First-principles data

rev-vdW-DF2//r2SCAN+rVV10 gives tetrakis(dimethylamido)hafnium adsorbed on a full inhibitor layer of trimethoxy(propyl)silane (bound by Si(nPr)(OMe)3 → SiC6H15O3* + ½ H2; 1.9 per nm²), less one molecule per cell, on Ru(0001) (clean surface) (cell footprint 1.57 nm²) (remark: not checked against measurements) a molecular adsorption energy (negative if bound) of -1.42 eV.

r2SCAN+rVV10 predicts that MoOF4 adsorbed on a full inhibitor layer of aniline (bound by aniline → C6H6N* + ½ H2; 4.5 per nm²) on bare (100) face of TiN (cell footprint 1.78 nm²) (remark: not checked against measurements; the adsorbed precursor is ionized, so this holds only at about one per cell) has a molecular adsorption energy (negative if bound) of -0.88 eV.